Computed values

## Ru$_{2}$Al$_{3}$ [I4/mmm], off-center F on the Ru site
r2SCAN + defect scattering theory results
remark: not checked against measurements
average residual resistivity per at.% over crystal directions, dilute limit: 39.6 μΩ cm per at.%
Δρ$_{0}$,a/c in the dilute limit: 31.9 μΩ cm per at.%
dilute-limit defect resistivity per at.% for current along c: 55.0 μΩ cm per at.%

## amorphous phase of In-Ga-Zn-O with 1:2:1 cation stoichiometry, Ga atom (bonded to 4 O at 1.84 to 1.90 Å), defect-free, quenched sample 3
DFT (r2SCAN) results
remark: such values missed their lab check; a learned potential made the glass
⁷¹Ga C_Q: 18.7 MHz
quadrupolar asymmetry: 0.57

## monoclinic (P21/c) HfO2 with Ga on 12.5% of the cation sites and Nb on 12.5% of the cation sites, stress-free, one quasi-random Hf24Ga4Nb4O64 cell
HSE06 on r2SCAN+rVV10 geometries results
remark: not checked against measurements
energy above the polar orthorhombic phase (Pca2_1): -67.6 meV per formula unit

## zinc-blende aluminium arsenide [F$\bar{4}$3m], point defect P$_{\mathrm{Al}}$, neutral
hybrid DFT (HSE06) results
remark: from a small supercell, whose images affect the defect strongly; the force constants are rough
P–As stretching force constant for the 4 nearest As neighbors: 3.0 eV/Å²

## (CH$_{3}$)$_{3}$CN on Cl/Mo(110) at an Cl precoverage of 7.1 atoms/nm², 1.12 nm² cell
rev-vdW-DF2 results
adsorbate net charge from Bader charge analysis: -0.83 e
change in surface work function after adsorption: -0.33 eV
wavenumber of the stiffest harmonic adsorbate mode: 3070 1/cm

## polar orthorhombic zirconium oxide, point defect Co$_{\mathrm{i}}$
hybrid DFT (HSE06) results
remark: a lower state may be missing; less sure for a partly filled d or f shell; a charge may not be stable; the carriers may be the host's own; the host's gap may be too narrow; this method missed its lab check
ε(+3/+4) − E$_{v}$: 0.26 eV
E$_{c}$ − ε(+3/+4): 5.26 eV

## single N-for-O substitution in amorphous-phase Ga$_{2}$O$_{3}$, at an O site originally bonded to Ga at 1.84 Å, Ga at 1.84 Å, Ga at 1.91 Å
DD-PBE0 results
remark: a learned potential made the glass; not checked against measurements, and a related check on crystals missed; a single hole may be bound too weakly; one site in one model; may include the glass's own relaxation
E$_{c}$ − ε(0/+1): 3.03 eV
E$_{c}$ − ε(−1/0): 2.10 eV
ε(0/+1) − E$_{v}$: 1.90 eV
ε(−1/0) − E$_{v}$: 2.82 eV

## gas-phase reaction SiMe3(NiPr2) → SiHMe3 + iPrN=CMe2
CCSD(T)//PBE0-D3(BJ) results
remark: not checked against measurements
enthalpy of reaction at 298 K: 112.7 kJ mol⁻¹

## monoclinic (P21/c) ZrO2 with Lu on 3.12% of the cation sites and Nb on 3.12% of the cation sites, stress-free, one quasi-random Zr30LuNbO64 cell
r2SCAN+rVV10 results
effective CN of O: 3.4
d$_{mean}$(O), bond length: 2.140 Å

## the reaction Pt(MeCp)(CH3)3* → Pt(MeCp)(CH3)2* + CH3* on Si-terminated PtSi(011) (axes b < a < c)
RPBE//rev-vdW-DF2 results
intrinsic activation energy of the surface step, from the adsorbed reactant: 0.70 eV
apparent activation barrier, referenced to the gas-phase reactant: 0.77 eV

## OH⁻-induced Si–N scission of Si(NHSiH$_{3}$)(OSiH$_{3}$)(OH)-NHSiH$_{3}$ (SiON cluster model) in water, 3 further explicit waters, etchant at 1 mol/L, associative path
B3LYP-D4/C-PCM results
remark: this method missed its lab check; ωB97M-V's Si-N barriers are far below those from measured etch rates
G(top) − G(bottom) at 25 °C for the two points that set the ωB97M-V barrier: 53.0 kJ mol⁻¹

## gaseous AuI, name: gold monoiodide
ωB97M-V//ωB97X-D3(BJ) results
energy change of the cation on relaxation from the neutral geometry: 0.00 eV
energy change of the anion on relaxation from the neutral geometry: -0.15 eV